Computed values

Within r²SCAN+SOC, PtCu3 (P63/mmc) is found to have an average volume per atom of 12.5 A^3/atom.

Within HISS+SOC, the (11-20) surface of Mg2STe (R3m) (6.4 Å film) is found to have an EA of 2.82 eV.

A neutral Ge-on-Au antisite (4-fold site) in Ba2Au6Ge3 (P31m) (33-atom cell) was studied in TM, where its density of states N(E) averaged over approximately EF ± 0.4 eV equals 0.408 states/eV per atom.

Within TM, Pt substituting for Ti in L12 TiIr3 (Pm-3m) (1 in 8) is found to have a substitution energy of 3.53 eV.

The (110) surface plane of ScPd6Ga2 (C2/m, no. 12) (slab thickness = 7.7 Å) was studied in TM, where its density of states N(E) averaged over approximately EF ± 0.2 eV equals 0.529 states/eV per atom.

Pd substituting for Ca (Pd_Ca) in cubic CaSiO3 perovskite (site fraction 1/8) was studied in HSE06 (remark: doubtful: the cell's symmetry or starting geometry may have kept it from a lower structure), where its computed widest DOS gap near the Fermi level EF equals 3.868 eV and its computed gap between the highest occupied and lowest unoccupied levels equals 1.585 eV.

Within TM, Na substituting for Sr (Na_Sr) in SrMg2InSn (I4mm, no. 107) (site fraction 1/9) is found to have a density of states N(E) averaged over approximately EF ± 0.4 eV of 0.282 states/eV per atom.

Within WC, the (100) surface plane of AgGa2AsSe2 (I-4m2, no. 119) (slab thickness = 4.0 Å) is found to have an EA of 4.25 eV.

Within PET-OMat-S (machine-learned potential), Se substituting for P (Se_P) (site 1 of 4) in ordered GaP0.5As0.5 (Pm, no. 6) (site fraction 1/8) is found to have a substitution energy of 0.05 eV.

ordered Ag2Te0.5S2.5 (I4/m, no. 87) was studied in BEEF-vdW, where its density of states N(E) averaged over approximately EF ± 0.4 eV equals 0.481 states/eV per atom.

The (101) surface plane of La3Zn2 (I4/mmm, no. 139) (slab thickness = 11.0 Å) was studied in r²SCAN+SOC (remark: doubtful: it includes the strain energy of another functional's geometry), where its surface energy per unit area equals 0.98 J m-2.

Mg4MoW3N8 (Imm2, no. 44) was studied in LDA (remark: doubtful: it includes the strain energy of another functional's geometry), where its E_form equals -1.54 eV/atom.

Within LDA, the (100) surface of Hg2SeTe (Pmn21) (9.0 Å film) (remark: doubtful: it includes the strain energy of another functional's geometry) is found to have a surface energy per unit area of 0.28 J m-2.

A neutral missing Ti atom (V_Ti) (site 1 of 2) in Ti6C5F (C2/m, no. 12) (36 atoms per supercell) was studied in r²SCAN, where its mean radial displacement of the defect's first coordination shell (positive outward) equals 0.086 angstrom and its largest host-atom relaxation distance equals 0.111 angstrom.

Within PET-OMat-S (machine-learned potential), Zr2Sn (I4/mcm) is found to have a G_VRH of 67.73 GPa, a Young's modulus (Voigt–Reuss–Hill average) of 167.8 GPa, a C11 of 189.6 GPa, a C12 of 60.69 GPa, a C13 of 65.59 GPa and a C33 of 202.8 GPa.

Within PBEsol, a (0001) film of TaRu3 (about 9 Å thick, with Co for the outermost Ru) is found to have a density of states N(E) averaged over approximately EF ± 0.2 eV of 1.242 states/eV per atom, a spin polarisation near the Fermi level of -9.84 % and a maximum atom-resolved spin moment of 1.094 μ_B.